First-principles data

| formula | space group | case | method | remark | result |
|---|---|---|---|---|---|
| nickel silicide (Ni2Si) | Pnma, #62 | B at an interstitial site (B_{i}), lowest-energy site, α-rhombohedral B reference | PBEsol on rescaled r²SCAN geometries | not checked against measurements | energy of solution ΔE_sol (ZPE not included) 2.07 eV |
| tantalum nitride (TaN) | P-62m, #189 | Al at an interstitial site (Al_{i}) | PBEsol on r²SCAN geometries | not checked against measurements; may not be converged with the cell's size | dissolution energy of Al, referenced to bulk Al 7.97 eV |